Q: What does DFT (r2SCAN) give for a neutral Sr vacancy defect (v$_{\mathrm{Sr}}$) (next to 2 Ga and 5 Zn) in Sr$_4$Zn$_3$Ga [No. 25] (32-atom supercell)?
A: The average DOS within approximately ±0.4 eV of the Fermi level is 0.744 states/eV per atom.

Task: estimate the hybrid DFT (HSE06) result for the (11$\bar{2}$0) surface of Fe$_2$Co$_2$Ni [No. 160] (6.2 Å slab).
Answer: calculated energy gap 0.00 eV

Q: What does DFT-PBEsol give for Ag substituting for Mo in Nb2TiMoC4 [I-4m2] (1 in 4)?
A: The average DOS within approximately ±0.4 eV of the Fermi level is 0.416 states/eV per atom.

Task: estimate the DFT-PBEsol result for Cd replacing Ag (Cd$_{\mathrm{Ag}}$) in Y$_3$Ag$_3$SnSe$_8$ [No. 166] (on 1 of 6 sublattice sites).
Answer: substitution energy E$_{sub}$ -0.91 eV